A Zn atom (bonded to 5 O; to 4 O without the defect; 3.60 Å from the defect) at an O vacancy holding one H (charge +1; as H on metal; the missing O was bonded to 1 In and 3 Zn; nearest metals Zn at 1.9 Å, Zn at 1.9 Å, In at 2.4 Å, Zn at 2.8 Å and In at 3.0 Å) in amorphous In-Zn mixed oxide with a molar In-to-Zn ratio of 1:2 was studied in HSE06 on r²SCAN geometries (remark: such values missed their lab check; a learned potential made the glass; includes a lasting rearrangement of the glass), where its ⁶⁷Zn C_Q equals 17.8 MHz.
An In atom (with a share of the trapped electrons; neighbours O at 2.09, 2.19, 2.21 and 2.57 Å; nearest metal In at 2.74 Å; 1.56 Å from the defect) at an O vacancy with one H 3.9 Å away (charge -1; as H on metal; the missing O was bonded to 2 In and 1 Ga; the metals nearest to the vacant site are In at 1.6 Å, In at 2.0 Å, In at 2.9 Å, In at 3.5 Å and Ga at 3.5 Å) in InGaZnO₄ in a low-density amorphous state at 5.24 g/cm³ was studied in r2SCAN meta-GGA (remark: such values missed their lab check, which had only other elements; a learned potential made the glass; metals trap two of the electrons, and in HSE06 such forms are almost never as stable as charge +1), where its ¹¹⁵In nuclear quadrupole coupling constant (C_Q) equals -348 MHz and its η_Q equals 0.09.
A Ge vacancy next to a H interstitial (V_{Ge}–Hᵢ) in zinc-blende SiGe (ordered alloy, total magnetic moment 1 μB for q = 0 and 0 μB for q = -1) was studied in HSE06 hybrid DFT (remark: the same atoms are lower as another defect; the spin is unsure; from an extrapolated curve; such barriers missed their lab check, and real ones can be far lower), where its Marcus activation energy for hole capture by the defect in charge state -1 equals 0.02 eV.
Within HISS, a Sr atom occupying an Al lattice site (Sr_{Al}) in wurtzite aluminium nitride in #186 (M_tot = 1 μ_B at q = 0, M_tot = 0 μ_B at q = -1) (remark: from an extrapolated curve; such barriers missed their lab check, and real ones can be far lower) is found to have a classical barrier for hole capture at charge state -1 (configuration-coordinate diagram) of 0.20 eV.
AlH3(N(CH3)3) adsorbed on Al-terminated Al3Ti(110) precovered with 10.0 Cl per nm² (surface cell area 1.4 nm²) was studied in rev-vdW-DF2 (remark: the surface itself rearranges; an adsorbed state may be short-lived; it may split as it lands; the layer has a lower arrangement that the search missed; may include a further rebuilding of the surface), where its shortest bond between an Al atom of the adsorbate and an Al atom of the surface equals 2.74 angstrom, its shortest Al-Ti distance (adsorbate Al, surface Ti) equals 3.00 angstrom, its shortest H-Ti distance (adsorbate H, surface Ti) equals 1.82 angstrom, its shortest H-Al distance (adsorbate H, surface Al) equals 1.77 angstrom, its aluminum–nitrogen bond length in the adsorbate equals 2.12 angstrom and its carbon–nitrogen bond length in the adsorbate equals 1.49 angstrom.
A Ge atom occupying an Y lattice site next to a N atom occupying an O lattice site (Ge_{Y}–N_{O}) in cubic yttrium sesquioxide in #206 (charge +3, C1 symmetry, local vibrational mode: the highest of 2, mainly a stretch of O-N) was studied in PBEsol at r²SCAN's lattice (remark: its lab check passed, but had no case like this), where its harm. freq. equals 1091 1/cm.
Zn at the Cu(111)/Ti(0001) coincidence interface (area per solute 0.66 nm², surface cell ratio 4:3, relative rotation 30°, residual Ti strain -0.6% / -0.6%) was studied in RPBE (remark: not checked against measurements; an idealized interface, with no sites tried inside the Ti), where its E_seg at the most favorable segregation site, relative to a substitutional site in bulk Cu (negative if bound) equals -0.02 eV.
Within r2SCAN meta-GGA, a Si atom occupying a Ga lattice site next to a F interstitial (Si_{Ga}–Fᵢ) in wurtzite gallium mononitride (defect charge 0, Cs point symmetry) (remark: further local modes may be missing) is found to have a fluorine–silicon bond distance in the defect center of 1.796 angstrom and a net μ_spin of 0 μB.